DFT results

Task: estimate the LAK on r²SCAN geometries result for an H atom (neighbours Ga at 1.58 Å (which has 3 O); nearest O at 2.69 and 2.72 Å) at an O vacancy holding one H (charge 0; as H on metal; the missing O was bonded to 3 In and 1 Ga; nearest metals Ga at 2.2 Å, In at 2.4 Å, In at 2.5 Å, In at 2.6 Å and Zn at 3.1 Å) in amorphous In-Ga-Zn oxide (In:Ga:Zn = 1:2:1) (remark: not checked against measurements; a learned potential made the glass; it may ionize in a larger cell; this form is never the stable one in HSE06).
Answer: Fermi contact term of the ¹H hyperfine interaction 19.1 MHz, smallest-magnitude eigenvalue of the ¹H hyperfine matrix 16.3 MHz, intermediate-magnitude principal value of the ¹H hyperfine tensor 16.9 MHz and principal value of A(¹H) with the largest magnitude 24.0 MHz